Crystal, Space group, System, Method, Result
titanium nitride, Fm-3m, "step B, running along a close-packed row and exposing a triangular microfacet, on the nitrogen-terminated (111) surface, unreconstructed single-layer step, vicinal (553) surface, terrace width 11.2 Å, second most stable edge termination in PBEsol at mid-range chemical potentials, lowest-coordinated atom N (CN 2), 0.33 excess N atoms per period relative to bulk and terraces", PBEsol, "number of missing neighbours per period (within 2.53 Å, beyond the terraces') 2; step period 2.98 Å; step height 2.43 Å"
nickel monoaluminide, Pm-3m, "step along [010] on the Al-terminated (100) surface, unreconstructed single-layer step, vicinal (501) surface, terrace width 14.3 Å, second most stable edge termination in PBEsol at mid-range chemical potentials, lowest-coordinated atom Al (CN 6), 0.5 excess Al atoms per period relative to bulk and terraces", PBEsol, "number of missing neighbours per period (within 2.98 Å, beyond the terraces') 6; step period 2.86 Å; step height 2.86 Å"